{"formula": "excess La atom in non-crystalline Ta₂N", "case": "relaxed from the largest voids, mean over sites", "xc": "RPBE on r2SCAN geometries", "remark": "not checked against measurements; a learned potential made the glass; an estimate, as the glass settled further at some sites", "solution energy (against bulk La) [eV]": 1.16}
{"formula": "transition state of the gas-phase protolysis Ta((CH3)3CN)(N(CH3)2)3 + CH3CH(CH3)OH → Ta(CH3CH(CH3)O)((CH3)3CN)(N(CH3)2)2 + HN(CH3)2", "case": "singlet path", "xc": "ωB97X-D3(BJ)", "magnitude of the imaginary frequency [cm-1]": 629, "total Hirshfeld charge on the first reactant's atoms [e]": -0.03}
{"formula": "hydroxylated monoclinic ZrO₂(1̄11) surface (4.5 bridging OH/nm²)", "case": "Cl atom (bonded to Al) of intact adsorbed AlCl3, coverage 0.75 per nm²", "xc": "r2SCAN ΔSCF on r2SCAN+rVV10 geometries", "remark": "its lab check passed, but had no case like this; a bond of the surface opens", "core-level Cl 2p3/2 binding energy (from the vacuum level of the adsorbate-free surface, calibrated to one measured line) [eV]": 202.66}
{"formula": "diamond-cubic Ge", "case": "S_Ge-Sn_Ge associate, at the measured lattice, charge +2, atom: Ge with 3 Ge at 2.45 to 2.46 Å and 1 S at 2.50 Å, 2.5 Å from the defect", "xc": "r2SCAN meta-GGA", "Bader charge of Ge (ground state) [e]": 0.22, "change in the Bader charge of Ge (from the perfect crystal) [e]": 0.22}
{"formula": "Si-I", "case": "Al_Si-Oᵢ associate, net spin 0 μB at charge +1 and 1 μB at charge 0", "xc": "r2SCAN meta-GGA", "remark": "one charge is never the lowest (negative U); one charge would lose its carrier to a band", "mass-weighted displacement ΔQ between the charge states (+1/0) [amu^½ Å]": 6.86, "largest displacement of an atom between the charge states (+1/0) [Å]": 0.69}
{"formula": "dissociation of adsorbed AlCl₂I into AlClI* and Cl* on Al-terminated Ni₂Al₃(101̄1)", "xc": "harmonic transition-state theory on rev-vdW-DF2", "remark": "this method missed its lab check on barriers", "log10 of the forward rate constant in s⁻¹ (200 °C)": 9.1, "log10 of the forward rate constant in s⁻¹ (300 °C)": 9.8, "log10 of the forward rate constant in s⁻¹ (400 °C)": 10.3, "log10 of the backward rate constant in s⁻¹ (300 °C, per site at unit coverages)": 9.6, "log10 of the reaction probability per collision from the gas (300 °C)": 0.0}
{"formula": "hydrogenated amorphous silicon, with 10% H (modelled as H12Si108)", "case": "reaction Si-Si + H2S → Si-SH + H-Si of one molecule with one Si-Si bond, at one 2.39 Å bond picked for a low transition state, with the attacked Si bonded to 4 Si, and the leaving Si to 4 Si at angles of 94°, 120° and 124° to the bond", "xc": "rev-vdW-DF2 on r2SCAN+rVV10 geometries", "remark": "not checked against measurements; a learned potential made the glass; some cells of the glass have a lower form", "energy of the molecule beside the bond before it reacts (relative to the free gas and the empty glass) [eV]": -0.05}
{"formula": "the reaction Ir(CH2CHCHCH2)(Cp)* → Ir(CH2CHCCH2)(Cp)* + H* on Ir(211) precovered with 7.7 NH per nm²", "case": "1.82 nm² cell", "xc": "rev-vdW-DF2", "remark": "this method missed its lab check on clean surfaces' barriers; the barrier may be too high, as the path starts above the reactants' lowest state", "activation barrier from the adsorbed reactant [eV]": 1.03}
{"formula": "clean β-Si₃N₄(0001) surface", "case": "C atom (bonded to H and 2 O, and to N of the surface) of intact adsorbed HCOOH, coverage 0.67 per nm²", "xc": "r2SCAN+rVV10", "remark": "the surface is metastable, as it has a lower form; at best metastable, as a reacted form is lower", "bond length C-H [Å]": 1.09, "shortest bond length C-O [Å]": 1.37, "longest bond length C-O [Å]": 1.38, "bond length C-N (to the surface) [Å]": 1.52, "height above the adsorbate-free surface's top heavy atom [Å]": 1.1}
{"formula": "W", "sg": "No. 229", "case": "[011̄]-oriented step edge, as found on vicinal surfaces inclined toward (111), on the (211) face, unreconstructed, one layer high", "xc": "RPBE on rescaled PBEsol geometries", "remark": "not checked against measurements; not converged with the slab's thickness or the k-mesh; not resolved from the numerical error", "step-step repulsion coefficient A (in an energy per length of A/w² for terraces of width w) [meV Å]": -513}
{"formula": "P substituting for Mo at the coincidence interface of tetragonal MoSi₂(110) with Ru(0001)", "case": "one solute atom per 1.24 nm², matched at 7:19 surface cells, rotated by 4.2°, Ru strained by 1.6% and 1.3%", "xc": "DFT (PBEsol)", "remark": "the same calculation in r2SCAN missed its lab check; an idealized interface, with no sites tried inside the Ru; the conductor would break within itself first", "Rice-Wang change in the work of separation per solute atom (negative if embrittling) (solute on the MoSi2 fracture surface) [eV]": -1.12}
{"formula": "Ni on the Cu sublattice at the Σ5 (310)[001] symmetric tilt GB of θ-phase CuAl₂", "case": "substituting for Cu on the boundary plane, one solute atom per 0.91 nm²", "xc": "r2SCAN meta-GGA", "remark": "not checked against measurements", "segregation energy from a substitutional site in bulk CuAl2 (negative if bound) [eV]": -0.01}
{"formula": "bare amorphous Al₂O₃", "case": "recoil ejection of O from the surface, kick along the outward normal to the O atom, which has 2 O-Al bonds to the surface and is outermost, 1.11 nm² cell at 0 K", "xc": "r2SCAN molecular dynamics", "remark": "not checked against measurements; a weaker kick sends it skimming sideways, and might free it in the end; a learned potential made the glass", "threshold recoil energy [eV]": 11.0, "ratio of the threshold recoil energy to the frozen-atom removal energy": 1.28}
{"formula": "C", "sg": "Fd-3m", "case": "B on C's site next to B on C's site, charge -1, spin 1/2, about D3d symmetry, nucleus: B with 3 C at 1.56 Å and 1 B at 1.77 Å, part of the defect and with the most spin, mean of 2 alike", "xc": "HSE06 hybrid DFT", "remark": "in a test radical the isotropic part was over 25% off the all-electron value", "isotropic ¹¹B hyperfine coupling a [MHz]": 31.1, "axial ¹¹B hyperfine coupling b (A∥ = a + 2b) [MHz]": 29.8}
{"formula": "wurtzite-structure ZnO containing 16.7 at.% sodium and 16.7 at.% yttrium relative to total cations", "case": "stress-free, one quasi-random Zn32Na8Y8O48 cell, lowest unconstrained path found for polarization reversal in 48 formula units", "xc": "DFT (PBEsol)", "remark": "not checked against measurements", "switching barrier [meV per formula unit]": 20.3}
{"formula": "β-Ga2O3", "sg": "C2/m", "case": "Co on Ga's site, on the Ga site with 6 O neighbours at a mean 2.00 Å, net spin 1 μB at charge +1 and 0 μB at charge 0", "xc": "HISS", "remark": "the spin is unsure; such values missed their lab check", "relaxation energy (charge +1, from the geometry of charge 0) [eV]": 0.74, "Huang Rhys factor (charge +1, from the geometry of charge 0)": 12, "effective phonon energy (charge +1, along the +1/0 configuration coordinate) [meV]": 54, "relaxation energy (charge 0, from the geometry of charge +1) [eV]": 0.77, "Huang Rhys factor (charge 0, from the geometry of charge +1)": 12, "effective phonon energy (charge 0, along the +1/0 configuration coordinate) [meV]": 56}
{"formula": "elementary step SiH₄* → SiH₃* + H* on NiSi₂(111) (Si termination) with CH₂CHCH₂ pre-adsorbed at 5.2 per nm²", "case": "1.15 nm² cell", "xc": "harmonic transition-state theory on RPBE//rev-vdW-DF2", "remark": "the surface itself rearranges; the layer has a lower arrangement that the search missed; the search may have missed a lower arrangement of the layer", "log10 of the backward rate constant in s⁻¹ (300 °C, per site at unit coverages)": -2.7}
{"formula": "bare Cu(111)", "case": "C atom (bonded to 3 H and Al) of intact adsorbed AlMeCl2, coverage 1.14 per nm²", "xc": "RPBE ΔSCF on r2SCAN+rVV10 geometries", "remark": "its lab check passed, but had no case like this", "core-level C 1s binding energy (from the Fermi level, calibrated to one measured line) [eV]": 283.12}
{"formula": "F on O's site in amorphous In2O3", "case": "at an O site originally bonded to In at 2.09 Å, In at 2.14 Å, In at 2.21 Å, In at 2.27 Å", "xc": "HISS", "remark": "a learned potential made the glass; not checked against measurements; one site in one model", "Fermi level, counted upwards from the conduction band minimum, at which the ion takes two electrons and parts into a neutral O vacancy and a distant ion (charge +1) [eV]": 0.60}
{"formula": "the reaction O3* → O2* + O* on Ru(0001) precovered with 2.0 CH2CHCHCH2 per nm²", "case": "1.02 nm² cell", "xc": "RPBE//rev-vdW-DF2", "remark": "an adsorbed state may be short-lived; no saddle, as the path falls straight to the products; a reactant or product has no intact minimum; further bonds break past the saddle", "energy of the proposed path's top above the separately adsorbed products [eV]": 2.70}
{"formula": "clean (110) surface of GaSb", "case": "reaction Al(CH3)3(g) → Al(CH3)2* + CH3* (dissociative adsorption; Al(CH3)2 goes to the Sb atom and CH3 to the Ga atom) at two bonded surface atoms (bare Ga and bare Sb), 1.58 nm² cell", "xc": "r2SCAN+rVV10", "remark": "this method missed its lab check on barriers", "activation barrier (from the adsorbed state) [eV]": 0.16, "transition-state energy (relative to the separated reactants) [eV]": -0.68, "reverse barrier [eV]": 0.39, "overall barrier (largest rise from any state to a later one) [eV]": 0.16}
{"formula": "wurtzite Al₀.₆₇Sc₀.₃₃N(0001) film sandwiched between two Mo(110) electrodes under short-circuit boundary conditions", "case": "8 cation planes thick, ordered alloy with zigzag chains of the rarer cation, bcc Mo strained to fit the film, single domain, with Si in place of all the outermost cations at its top interface, polarized away from the top interface", "xc": "TASK on r2SCAN+rVV10 geometries", "remark": "the same calculation in HSE06 missed its lab check; an interface reacted", "electron barrier (interface that the polarization points away from) [eV]": 1.23, "electron barrier (interface that the polarization points toward) [eV]": 1.72, "hole barrier (interface that the polarization points away from) [eV]": 2.59, "hole barrier (interface that the polarization points toward) [eV]": 2.10}
{"formula": "surface reaction HCHO* → CH₂* + O* over Mo(110) in the presence of 2.3 adsorbed acac groups per nm²", "case": "1.75 nm² cell, acac: acetylacetonate", "xc": "RPBE//rev-vdW-DF2", "remark": "the layer rearranges into a lower form than its reference; the layer has a lower arrangement that the search missed", "reverse activation barrier from the separately adsorbed products [eV]": 2.36}
{"formula": "one Al adatom at the triangular-microfaceted B step of the Re(0001) surface", "xc": "transition-state theory on r2SCAN+rVV10", "remark": "this method missed its lab check on barriers; the prefactor is assumed, and may be tenfold off", "rate per path of descending the step by exchange (25 °C) [s⁻¹]": 0.0025, "rate per path of descending the step by exchange (100 °C) [s⁻¹]": 2.8, "rate per path of descending the step by exchange (250 °C) [s⁻¹]": 8400, "rate per path of descending the step by exchange (400 °C) [s⁻¹]": 720000}